Computed values

1. Al(C2H5)Cl2 adsorbate on the Al/Co-terminated CoAl(110) facet: rev-vdW-DF2 (remark: some starts fell apart, so it may be short-lived) nearest-neighbour Al_ads–Co_surf distance 2.34 Å, shortest adsorbate-surface Al-Al bond length 3.12 Å, nearest-neighbour Cl_ads–Al_surf distance 2.55 Å, nearest-neighbour Cl_ads–Co_surf distance 2.37 Å, adsorbate Al–C bond length 1.98 Å, C–C bond length in the adsorbate 1.53 Å